Computed values

porous organosilicate glass (SiCOH) with two methyl groups to three Si (modelled as Si27C18O45H54), reaction Si-CH3 + HF → Si-F + CH4 of one molecule with one Si-CH3 bond, mean over 3 typical bonds
functional: rev-vdW-DF2 on r2SCAN+rVV10 geometries
remark: barely checked against measurements; the glass is a bond-switching model; probably about 0.2 eV too low, to judge by coupled cluster on molecules
E(TS) − E(free molecule) − E(empty glass): 1.45 eV
activation barrier ΔE‡ referenced to the molecule's most stable precursor state at the bond: 1.81 eV